First-principles data

Q: What does HSE06 give for ScRh2NiB (P4/mmm) (+1.5% biaxial strain in the (110) plane)?
A: The softest optical mode frequency at q = 0 (negative if unstable) is 122.2 cm-1.

Task: estimate the SevenNet-0 (machine-learned potential) result for Mg$_5$S$_4$Te (I$\bar{4}$m2, No. 119) ((001) biaxial strain, ε = +2.25%).
Answer: softest optical mode frequency at q = 0 (negative if unstable) 53.44 cm-1

Q: What does PET-OMAD-S (machine-learned potential) give for the magnesium mercury sulfide MgHgS$_2$ (Pmmn, No. 59)?
A: The softest optical mode frequency at q = 0 (negative if unstable) is 32.16 cm-1.

Q: What does PET-MAD-S 1.6 (machine-learned potential) give for Cd$_4$S$_5$Te$_2$Zn$_3$ (R3m, No. 160) (under 1.5 GPa)?
A: The softest optical mode frequency at q = 0 (negative if unstable) is 17.88 cm-1.

Q: What does HSE06 give for the Ta-Mn-Rh compound TaMn$_4$Rh (F$\bar{4}$3m, No. 216)?
A: The softest optical mode frequency at q = 0 (negative if unstable) is -110.8 cm-1.

Q: What does PBEsol give for AsCl$_6$K$_2$Tl (R3, No. 146) ((11$\bar{2}$0) biaxial strain, ε = +0.8%)?
A: The softest optical mode frequency at q = 0 (negative if unstable) is 47.03 cm-1.

Q: What does PBEsol give for Pd3S (Cmcm)?
A: The softest optical mode frequency at q = 0 (negative if unstable) is 74.87 cm-1.

Task: estimate the PBEsol+D3(BJ) result for HI$_2$Rb (I4/mcm, No. 140) (in the unit cell of CsHI$_2$).
Answer: softest optical mode frequency at q = 0 (negative if unstable) 21.72 cm-1